DFT results

RuRh2Pd2 [P-3m1] by r2SCAN -> ρ × λ (worst axis) 13.7 ×10⁻¹⁶ Ω m²
BaCu4Si2 [I4/mcm] by r2SCAN -> d_NN(Cu–Cu) 2.35 angstrom, closest Cu–Si contact distance 2.40 angstrom, closest Ba–Cu contact distance 3.12 angstrom
Sc2Pt4GaSi3 [P-4m2] by r2SCAN -> electric field gradient V_zz at Sc 2.77 ×10²¹ V/m², quadrupole asymmetry parameter for scandium 0.14, magnitude of e²qQ/h at the Sc site 14.7 MHz, maximum scandium nuclear quadrupole resonance (NQR) frequency 3.15 MHz, electric field gradient V_zz at Ga -3.29 ×10²¹ V/m², quadrupole asymmetry parameter for gallium 0.00
WCuAl2 [Cmmm] by r2SCAN -> reflectance at 450 nm 47 %, reflectance at 550 nm 49 %, reflectance at 633 nm 48 %, reflectance at 650 nm 49 %